Simulation summary

r²SCAN run on rhombohedral La3Pt8Ge (R3m) finished: bare Drude plasma energy = 2.87 eV, minimum principal-axis bare plasma energy ħω_p,min = 2.81 eV, lowest plasmon frequency = 12.02 eV, total solar absorptance of an opaque surface = 45 %, daylight transmittance of a 10 nm film = 20 %, hyperbolic spectral bandwidth Δ(ħω) = 0.00 eV
r²SCAN run on tetragonal ScTa2Pt9 (P4/mmm) finished: bare Drude plasma energy = 2.45 eV, minimum principal-axis bare plasma energy ħω_p,min = 1.77 eV, total solar absorptance of an opaque surface = 45 %, daylight transmittance of a 10 nm film = 13 %, hyperbolic spectral bandwidth Δ(ħω) = 0.00 eV, average interband ε₂ between 800 and 2500 nm = 23
r²SCAN run on tetragonal WNi9Si2 (P4/mmm) finished: bare Drude plasma energy = 2.74 eV, minimum principal-axis bare plasma energy ħω_p,min = 1.61 eV, lowest plasmon frequency = 19.33 eV, localized surface plasmon resonance quality factor −ε1/ε2 at 633 nm = 0.20, total solar absorptance of an opaque surface = 37 %, daylight transmittance of a 10 nm film = 16 %
r2SCAN+rVV10 run on orthorhombic BaPdSnBi (Cmcm) finished: bare Drude plasma energy = 3.89 eV, minimum principal-axis bare plasma energy ħω_p,min = 2.71 eV, lowest plasmon frequency = 11.37 eV, localized surface plasmon resonance quality factor −ε1/ε2 at 633 nm = 0.26, total solar absorptance of an opaque surface = 44 %, daylight transmittance of a 10 nm film = 33 %
r²SCAN run on tetragonal Zr2AgZn (P4/mmm) finished: bare Drude plasma energy = 4.85 eV, minimum principal-axis bare plasma energy ħω_p,min = 4.08 eV, lowest plasmon frequency = 13.51 eV, localized surface plasmon resonance quality factor −ε1/ε2 at 633 nm = 0.28, total solar absorptance of an opaque surface = 39 %, daylight transmittance of a 10 nm film = 30 %
r²SCAN run on YbPd3 (Pm-3m) finished: bare Drude plasma energy = 3.87 eV, lowest plasmon frequency = 9.11 eV, total solar absorptance of an opaque surface = 50 %, daylight transmittance of a 10 nm film = 33 %, average interband ε₂ between 800 and 2500 nm = 18
r²SCAN run on tetragonal SrNi4P3 (P4/mmm) finished: bare Drude plasma energy = 4.64 eV, minimum principal-axis bare plasma energy ħω_p,min = 1.96 eV, lowest plasmon frequency = 17.11 eV, localized surface plasmon resonance quality factor −ε1/ε2 at 633 nm = 0.72, total solar absorptance of an opaque surface = 39 %, daylight transmittance of a 10 nm film = 46 %
r²SCAN run on LiScPtAl (F-43m) finished: bare Drude plasma energy = 4.15 eV, lowest plasmon frequency = 4.98 eV, transparency window width above the plasmon energy = 0.00 eV, total solar absorptance of an opaque surface = 54 %, daylight transmittance of a 10 nm film = 27 %, average interband ε₂ between 800 and 2500 nm = 5.5
r²SCAN run on Sr2YbReO6 (Fm-3m) finished: bare Drude plasma energy = 1.60 eV, lowest plasmon frequency = 1.34 eV, transparency window width above the plasmon energy = 0.00 eV, total solar absorptance of an opaque surface = 78 %, daylight transmittance of a 10 nm film = 89 %, average interband ε₂ between 800 and 2500 nm = 4.3
r²SCAN run on CaPd2SbH (Cmcm) finished: bare Drude plasma energy = 4.00 eV, minimum principal-axis bare plasma energy ħω_p,min = 2.98 eV, lowest plasmon frequency = 13.53 eV, total solar absorptance of an opaque surface = 54 %, daylight transmittance of a 10 nm film = 47 %, hyperbolic spectral bandwidth Δ(ħω) = 0.00 eV
r²SCAN run on hexagonal Nb4ZnC3 (P63/mmc) finished: bare Drude plasma energy = 1.65 eV, minimum principal-axis bare plasma energy ħω_p,min = 1.12 eV, lowest plasmon frequency = 18.10 eV, total solar absorptance of an opaque surface = 42 %, daylight transmittance of a 10 nm film = 14 %, hyperbolic spectral bandwidth Δ(ħω) = 0.00 eV
r²SCAN run on Nb2PdSn (P21/m) finished: bare Drude plasma energy = 4.21 eV, minimum principal-axis bare plasma energy ħω_p,min = 2.50 eV, lowest plasmon frequency = 15.80 eV, localized surface plasmon resonance quality factor −ε1/ε2 at 633 nm = 0.12, total solar absorptance of an opaque surface = 37 %, daylight transmittance of a 10 nm film = 19 %